Computed values

[r2SCAN+rVV10] orthorhombic Cu3 O4 Tl2 [#65]: density = 7.53 g/cm³, cohesive energy = 3.85 eV/atom, states at Fermi level = 0.086 per eV per atom
[PBE] tetragonal Cd1 P2 [#98]: density = 4.21 g/cm³, cohesive energy = 2.70 eV/atom [measured: Cd1 P2 (α, Pna21): density = 4.18 g/cm³ (single crystal, X-ray)]
[r2SCAN] cubic Ag1 Au3 Sn1 [#198]: density = 14.03 g/cm³, energy above competing phases = 146 meV/atom, cohesive energy = 3.23 eV/atom, states at Fermi level = 0.26 per eV per atom
[r2SCAN] monoclinic Na1 O4 V2 [#10]: density = 3.86 g/cm³, energy above competing phases = 56 meV/atom, cohesive energy = 5.62 eV/atom, states at Fermi level = 0.23 per eV per atom
[r2SCAN] rhombohedral Hf1 Mo1 O7 Te1 [#146]: density = 4.43 g/cm³, energy above competing phases = 27 meV/atom, cohesive energy = 5.69 eV/atom
[r2SCAN] ScNi2Be3 [P6/mmm]: density = 4.71 g/cm³, cohesive energy = 4.53 eV/atom, states at Fermi level = 0.494 per eV per atom
[r2SCAN] tetragonal Ag1 F6 K2 [#139]: density = 3.52 g/cm³, energy above competing phases = 14 meV/atom, cohesive energy = 3.09 eV/atom
[r2SCAN+rVV10] Ac2ThO4Br2 [I4/mmm]: density = 8.31 g/cm³, energy above competing phases = 38 meV/atom, cohesive energy = 6.77 eV/atom
[r2SCAN+rVV10] orthorhombic Cu1 In1 Te4 Tl4 [#23]: density = 7.46 g/cm³, energy above competing phases = 79 meV/atom, cohesive energy = 2.90 eV/atom
[r2SCAN] hexagonal Co3 Pd1 [#194]: density = 9.88 g/cm³, cohesive energy = 4.56 eV/atom, states at Fermi level = 0.447 per eV per atom
[r2SCAN+rVV10] Ca2LaN2 [P63/mmc]: density = 3.69 g/cm³, cohesive energy = 4.82 eV/atom, states at Fermi level = 0.16 per eV per atom
[r2SCAN+rVV10] tetragonal In2 Se2 Te1 [#109]: density = 5.04 g/cm³, energy above competing phases = 7 meV/atom, cohesive energy = 3.22 eV/atom